Simulation summary

Crystal	System	Functional	Remark	Result
a-Si₂N₂O (NH₂: 1.7 nm⁻², OH: 3.4 nm⁻², NH: 3.4 nm⁻²)	reaction N-H* + PH2(tBu) → N-PH(tBu)* + H2 (PH2(tBu) = (tert-butyl)phosphine), supercell area of 1.18 nm²	rev-vdW-DF2//r2SCAN+rVV10	not checked against measurements; its edge-sharing tetrahedra may be unusually reactive; one patch of a glass that a learned potential made; the slab has a lower form	net reaction energy with reactants and products at infinite separation -0.09 eV
substitutional Hf impurity at a lattice site 1.8 Å beneath the (100) surface of Ir	-	BEEF-vdW on rescaled rev-vdW-DF2 geometries	the same calculation in rev-vdW-DF2 missed its lab check on pure metals; the real surface reconstructs, unlike this one	E_sub (Hf replacing Ir, solid Hf and Ir as references) -2.67 eV; E_seg (vs. equivalent site 3.8 Å deep, negative when this site is preferred) -0.46 eV
nitrogen-on-oxygen substitutional defect in amorphous indium-gallium-zinc oxide (In:Ga:Zn molar ratio of 3:2:1)	O site originally coordinated by Ga (1.84 Å) and two In (2.08 and 2.11 Å)	HISS	a learned potential made the glass; not checked against measurements, and a related check on crystals missed; one site in one model	ΔE_rxn of O vacancy filling (½N₂ reference, charge 0 → -1, EF = EC, negative when favored) 0.29 eV; ΔE_rxn of O vacancy filling (½N₂ reference, charge +2 → -1, EF = EC, negative when favored) 0.38 eV
fluorine-on-oxygen substitutional defect in amorphous indium-gallium-zinc oxide (In:Ga:Zn molar ratio of 1:1:2)	mean over 3 sites with 1 In + 1 Ga + 2 Zn around the replaced O	HSE06	a learned potential made the glass; not checked against measurements	ΔE_rxn of O vacancy filling (½F₂ reference, charge 0 → +1, EF = EC, negative when favored) -3.97 eV; ΔE_rxn of O vacancy filling (½F₂ reference, charge +2 → +1, EF = EC, negative when favored) -4.42 eV